Calculated properties

Cd-doped InP (5.5×10¹⁶ cm⁻³) under +0.22% strain by effective-mass theory with HSE06 parameters and dopant level => dopant binding energy EB 44.1 meV, root mean square (RMS) radius 2.44 nm
Pt₃Pd/Ir(111) system at a strain of +0.8% and a temperature of 90 °C by RPBE energies in a Boltzmann average over cells with 0 to 3 CO => fractional surface coverage (θ) of CO 0.25 ML
Cu₃Rh on Rh(111) with an applied strain of −1% by VASP (RPBE) => d-band center εd -1.97 eV, lowest energy of exchange with the subsurface layer 0.24 eV, overpotential for the oxygen reduction reaction 1.30 V, hydrogen overpotential 0.20 V
10^18.25 cm⁻³ Be-doped BP from growth at 1100 °C and anion share 1 by VASP (PBEsol with hybrid band edges) => log₁₀ of the hole density in cm⁻³ 18.00, log10 of the solubility limit in cm⁻³ 18.29, chemical-potential supersaturation -0.0179 eV
thorium monotelluride (10-11) in P-6m2 by r2SCAN+rVV10 => surface energy γ 1.09 J m-2
Ba₄La₂Bi₃ (001) in Fmmm by PBE => work function 1.81 eV
calcium selenate in Cmce by r2SCAN => formation energy from the elements -1.81 eV/atom; vs observed: CaSeO4 (phase not stated): formation enthalpy = -265.25 kcal/mol (298 K)
HfO2: monoclinic HfO2 with 2 N added and 1 O removed, in charge state −2, structure 48af98 by our DFT code (PBEsol) => total energy change from the initial state 0.57 eV